Calculations on rhombohedral AgRhS₂ [R3m] with HSE06 yield a calculated smallest direct band-gap energy Eg,dir of 1.80 eV and a D_calc of 6.29 g/cm3. With r2SCAN, we obtain for orthorhombic MgZnSiO₄ [Imma] a formation energy of -2.6 eV per atom. Calculations on a (010) slab of orthorhombic Ti₂BO [Cmcm] with the study of adsorption in HSE06 (starting from r2SCAN's structures) yield a H adsorption energy (HSE06) of 0.05 eV. With r2SCAN, against HSE06's band edges, we obtain for magnesium-site zinc in tetragonal Mg₃B₂N₄ [P4₂/nnm] a depth of the donor charge transition level from the CBM of 3.10 eV and a depth ΔE of the deepest defect level from the closer of Ec and Ev of 0.55 eV. Calculations on triclinic (H₃O)₈NiSn₃Cl₂₄·32H₂O [P1̄] with r2SCAN+rVV10 yield a total magnetic moment per atom of 0.0 Bohr magnetons per atom. With r2SCAN+rVV10, we obtain for a (001) slab of tetragonal Cs₂AuN₃ [P4/mbm] a surface energy σ of 0.4 J m-2. Calculations on MgSnSb2 [I-42d] with HSE06 yield a calculated smallest direct band-gap energy Eg,dir of 1.03 eV and a calculated Eg (with SOC) of 0.81 eV. Calculations on monoclinic Ga₂Al₂GeSb₂Te [C2] with G0W0@r2SCAN (with r2SCAN's spin-orbit coupling added) yield a calculated direct QP gap (G₀W₀+SOC) of 1.41 eV and a calculated minimum direct gap minus fundamental gap from G0W0 with spin-orbit coupling of 0.11 eV. With r2SCAN, we obtain for hexagonal SrCuSb [P6₃/mmc] a D_calc of 5.79 g/cm3, a decomposition energy (negative if stable) of -55 meV per atom and an atomisation energy per atom of 3.58 eV per atom. Calculations on trigonal Ti₉C₂O₄ [P3̄c1] with r2SCAN yield an elongation ratio of the Wulff shape of 1.09, a flatness of the Wulff polyhedron of 1, a surface area fraction of the dominant form on the equilibrium crystal shape of 41 %, an area-weighted mean surface energy from the Wulff construction of 2.04 J m-2, an energy of formation of a 5 nm nanocrystal of -1.629 eV per atom and a Wadell sphericity of the Wulff polyhedron of 0.96. Calculations on hexagonal Ba₃GaN₃ [P6₃/m] with HSE06 yield a calculated electronic band gap of 1.2 eV. Calculations on a (110) slab of cubic Ti₁₆Ru₁₅Sb [Fm3̄m] with PBEsol yield a surface energy σ of 2.5 J m-2.